Computed values

Within r²SCAN on r²SCAN+rVV10 geometries, a Si atom (in C4H15HfN2O3Si; bonded to H, O and 2 N) of the adsorbed product of the step Hf-O-H* + SiH(NMe2)3 → Hf-O-SiH(NMe2)2* + HNMe2 (earlier: HfCl4 binds at O-H and loses Cl as HCl, then H2O replaces the grafted group's Cl with OH, releasing HCl (three times)) on low-cristobalite SiO$_2$ (101) facet terminated by single silanols at 4.9/nm² (coverage 0.61 × 10¹⁴ cm⁻²) (remark: the product may have lower forms) is found to have a Bader charge of Si (ground state) of 2.98 e, a Bader charge of Si (with the core hole, counting its charge) of 2.81 e and an adsorbate's gain of Bader electrons with the core hole (which overstates the charge transfer) of 0.10.